First-principles data

Within r²SCAN, the (010) ZrTiSi2 surface (Pmc21, No. 26) (10.3-Å-thick slab) is found to have a specific surface energy of 2.40 J/m2.
the (010) Al4PAsSb2 surface (Cm, No. 8) (6.2-Å-thick slab) was studied in MACE-MPA-0 (machine-learned potential), where its specific surface energy equals 0.52 J/m2.
The (010) surface of Pt5NiSi3 (Amm2) (11.3 Å film) was studied in GGA-PBEsol, where its specific surface energy equals 1.71 J/m2.
Within GGA-PBEsol, the (11-20) surface of CuCrS2 (R3m) (5.2 Å film) is found to have a specific surface energy of 0.78 J/m2.
Within r²SCAN, the (11-20) surface of MgZnSSe (P3m1) (8.0 Å film) is found to have a specific surface energy of 0.48 J/m2.
Within GGA-PBEsol, the (100) Nb4CN2 surface (I-4m2, No. 119) (6.6-Å-thick slab) is found to have a specific surface energy of 1.91 J/m2.
Within LDA, the (001) surface of ZrB12 (Fm-3m) (11.1 Å film) (remark: doubtful: it includes the strain energy of another functional's geometry) is found to have a specific surface energy of 4.08 J/m2.
Within LDA, the (110) cubic ZrN surface (6.4-Å-thick slab) (remark: doubtful: it includes the strain energy of another functional's geometry) is found to have a specific surface energy of 3.26 J/m2.
the (010) Ge2STe surface (Cm, No. 8) (9.9-Å-thick slab) was studied in GGA-PBEsol, where its specific surface energy equals 0.38 J/m2.
the (100) MgZnHgTe3 surface (Imm2, No. 44) (11.2-Å-thick slab) was studied in r2SCAN+D3(BJ), where its specific surface energy equals 0.38 J/m2.
the (0001) Lu surface (P63/mmc, No. 194) (16.1-Å-thick slab) was studied in r2SCAN+SOC (remark: doubtful: it includes the strain energy of another functional's geometry), where its specific surface energy equals 1.31 J/m2.
Within GGA-PBEsol, the (100) SrPd2Ge2 surface (I4/mmm, No. 139) (8.7-Å-thick slab) is found to have a specific surface energy of 1.04 J/m2.
the (110) alpha′-CoFe surface (11.9-Å-thick slab) was studied in EAM (force field), where its specific surface energy equals 1.75 J/m2.
the (010) PtPd3Ni2Si3 surface (Amm2, No. 38) (21.2-Å-thick slab) was studied in GGA-PBE (remark: doubtful: it includes the strain energy of another functional's geometry), where its specific surface energy equals 1.95 J/m2.
The (001) surface of TiO2 (Pnma) (13.5 Å film) was studied in Buckingham (force field), where its specific surface energy equals 0.74 J/m2. Experimentally, TiO2 (rutile, P42/mnm) has a mean surface energy of 2.2 J/m² (anhydrous surface).
Within r²SCAN, the (110) WMoN surface (P2/m, No. 10) (7.4-Å-thick slab) is found to have a specific surface energy of 2.47 J/m2.